Computed values

CH$_2$ adsorbed on silicon (100)-(2×1) terminated with one H per dimer atom, coverage 0.85 per nm², reacted: CH3 (with H from the surface, on Si); r2SCAN+rVV10 (remark: not checked against measurements; other products may be lower); reactive adsorption energy from the gas (negative if exothermic) -4.76 eV
α-cristobalite SiO$_2$(101) with 4.9 NH$_2$ per nm² and adsorbed HCl, coverage 0.61 per nm², reacted: split into Cl (unbound) and H (on N), 1 Cl-H bond opened; RPBE-D3//r2SCAN+rVV10 (remark: not checked against measurements; the surface is metastable, as it has a lower form; other products may be lower); reactive adsorption energy from the gas (negative if exothermic) -0.66 eV
NF$_3$/Ge(100)-p(2×2), clean surface with buckled dimers, coverage 0.78 per nm², reacted: split into NF2 (on Ge) and F (on Ge), 1 F-N bond opened; rev-vdW-DF2//r2SCAN+rVV10 (remark: the same calculation in r2SCAN+rVV10 missed its lab check; other products may be lower); reactive adsorption energy from the gas (negative if exothermic) -3.16 eV
H$_2$O/monoclinic HfO$_2$($\bar{1}$11) adsorption system, bare surface, coverage 0.76 per nm², reacted: split into OH (on Hf) and H (on O), 1 O-H bond opened; rev-vdW-DF2//r2SCAN+rVV10 (remark: other products may be lower); reactive adsorption energy from the gas (negative if exothermic) -1.45 eV
AlCl3 adsorption on GaN(0001) with F coverage of three quarters relative to the top Ga atoms, coverage 0.95 per nm², reacted: split into AlCl2 (on F and Ga) and Cl (on Ga), 1 Al-Cl bond opened; rev-vdW-DF2//r2SCAN+rVV10 (remark: not checked against measurements; the slab has an unscreened polarization field; counts from the monomer, though the vapour can be largely dimers; other products may be lower); reactive adsorption energy from the gas (negative if exothermic) -3.31 eV
InMe3 adsorbed on bare wurtzite ZnO(10-10), coverage 0.75 per nm², reacted: split into InC2H6 (on O) and CH3 (on Zn), 1 In-C bond opened; r2SCAN+rVV10 (remark: not checked against measurements; other products may be lower); reactive adsorption energy from the gas (negative if exothermic) -2.08 eV
Cl$_2$ on a TiN(111) slab whose next N layer is fully exchanged for O, coverage 1.08 per nm², reacted: split into 2 × Cl (on Ti), 1 Cl-Cl bond opened; r2SCAN+rVV10 (remark: not checked against measurements; an idealized termination; other products may be lower); reactive adsorption energy from the gas (negative if exothermic) -3.56 eV
H2 adsorbed on bare Ru(0001), coverage 0.99 per nm², reacted: split into 2 × H (on Ru), 1 H-H bond opened; r2SCAN+rVV10 (remark: this method missed its lab check; other products may be lower); reactive adsorption energy from the gas (negative if exothermic) -1.41 eV
ZnEt2 adsorbed on amorphous Al2O3 with 7.2 F per nm², coverage 0.45 per nm², reacted: split into ZnC2H5 (on O) and C2H5 (on Al), 1 Zn-C bond opened; rev-vdW-DF2//r2SCAN+rVV10 (remark: not checked against measurements; one small patch, and a learned potential made the glass; the surface is metastable, as it has a lower form; other products may be lower); reactive adsorption energy from the gas (negative if exothermic) -1.48 eV